Simulation summary

1. orthorhombic MgGeN2 [Pna21], (010) surface, 16.6 Å film: PET-OMat-S (machine-learned potential) γ<sub>surf</sub> 1.65 J/m2